Computed values

r²SCAN ΔSCF on r²SCAN+rVV10 geometries run on hydroxylated hexagonal La2O3(0001) (10.0 OH/nm²), Zr atom (in C6H17N2OZr; bonded to 2 N and O, and to 2 O of the surface) of the adsorbed product of the step O-Zr(NEtMe)3* + H2O → O-Zr(NEtMe)2(OH)* + HNEtMe (earlier: Zr(NEtMe)4 binds at O-H and loses NEtMe as HNEtMe), coverage = 0.83/nm2 (remark: not checked against measurements; one of several forms of this termination; the surface is metastable, as it has a lower form; the product may have lower forms; less sure for a transition metal in a compound) finished: initial-state part of the Zr 3d5/2 shift (relative to Zr bonded to 4 N in gaseous Zr(NEtMe)4) = -0.17 eV
HSE06 on r²SCAN geometries run on amorphous phase of In-Ga-Zn-O with 1:1:2 cation stoichiometry, Zn atom (bonded to 4 O; 3.10 Å from the defect) at an O vacancy holding one H (charge -1; as H on metal; the missing O was bonded to 1 In and 3 Zn; nearest metals Zn at 1.7 Å, In at 1.8 Å, Zn at 2.2 Å, Zn at 2.5 Å and Zn at 3.5 Å) (remark: such values missed their lab check; a learned potential made the glass; it may ionize in a larger cell; metals trap two of the electrons, and in HSE06 such forms are almost never as stable as charge +1) finished: ⁶⁷Zn quadrupolar coupling constant C_Q = -21.8 MHz